crystal & space group & system & theory & remark & result \\
\hline
Al$_{3}$Ir$_{4}$Fe & P4/mmm & neutral antisite Fe on the Al sublattice (FeAl) (site 3 of 3), 32-atom host supercell & HSE12s & - & density of electronic states g(E) within roughly 0.4 eV on either side of the Fermi level 0.200 states/eV per atom; spin polarisation near the Fermi level 41.95 %; total spin magnetic moment of the cell 25 μB; largest local spin magnetic moment μ$_{spin}$ 3.883 μB \\
Ni31Si12 & P321 & neutral Ni vacancy (site 2 of 8), 43-atom cell, Si-rich & DFT-LDA & doubtful: it includes the strain energy of another functional's geometry & E$_{f}$ 0.88 eV \\
Au$_{8}$Pd & - & thin film exposing the (110) face, t$_{film}$ ≈ 12 Å, surface ∥ parent {100}_cubic, outermost Au → Li & DFT (PBEsol) & - & vacuum work function 2.82 eV \\
ordered YGa$_{0.2}$Al$_{0.8}$ & P4/mmm & - & r2SCAN meta-GGA & - & formation energy per atom -0.50 eV per atom \\